DFT (r2SCAN) run on Fe2 Ge2 Th1 (I4/mmm), ISPIN = 1 finished: ρ_calc = 9.83 g cm⁻³, E_coh = 4.90 eV atom⁻¹, N(EF) = 0.671 per eV per atom
DFT (r2SCAN) run on Ni5 Pr1 Sn1(0001) slab (P63/mmc) finished: workfunction = 3.04 eV